{"compound": "Mo", "space_group": "Im-3m", "system": "⟨100⟩ edge dislocation, Burgers vector ⟨100⟩, line along ⟨011⟩, glide plane (011), dipole array with cores 20 Å apart", "method": "PBEsol", "remark": "not checked against measurements", "lowest change in an atom's Voronoi volume from the bulk (at the core) [%]": -6.2, "highest change in an atom's Voronoi volume from the bulk (at the core) [%]": 23.7}
{"compound": "amorphous InGaZnO4 cooled from the melt at 270 K/ps", "system": "O atom (bonded to 1 In, 1 Ga and 1 Zn; 3.90 Å from the defect) at interstitial H (charge +1; as a hydroxyl; nearest metals Zn at 2.5 Å, Ga at 2.6 Å, In at 2.6 Å, Zn at 2.9 Å and In at 3.1 Å)", "method": "HSE06 on r2SCAN geometries", "remark": "such values missed their lab check; a learned potential made the glass", "quadrupole coupling C_Q of ¹⁷O [MHz]": 5.05}